Simulation summary

SiO2 in the amorphous state, reaction Si-O + HBr → Si-Br + H-O of one molecule with one Si-O bond, at one 1.64 Å bond picked for a low transition state, with the attacked Si bonded to 4 O, and the leaving O to 2 Si at an angle of 128° to the bond; rev-vdW-DF2 on r²SCAN+rVV10 geometries (remark: barely checked against measurements; a learned potential made the glass; probably about 0.2 eV too low, to judge by coupled cluster on molecules); barrier height ΔE‡ relative to the infinitely separated molecule and glass 0.59 eV; E_act with respect to the molecule's most favorable state next to the bond 0.84 eV
a-Si3N4 with 4.3 NH2/nm² and 4.3 NH/nm², reaction [C6H4N3]* + Ru(tmm)(CO)3 → [C6H4N3]Ru(tmm)(CO)2* + CO (Ru(tmm)(CO)3 = tricarbonyl(trimethylenemethane)ruthenium) at a full inhibitor layer of benzotriazole (bound by benzotriazole + NH2* → C6H4N3* + NH3; 3.4 per nm²), less one molecule per cell,, 1.16 nm² cell; ωB97M-V//r²SCAN+rVV10 (remark: not checked against measurements; from a constrained structure, not a true saddle; its edge-sharing tetrahedra may be unusually reactive; one patch of a glass that a learned potential made; the slab has a lower form); TS energy relative to separated reactants 1.03 eV; barrier height measured from the adsorbed state 1.85 eV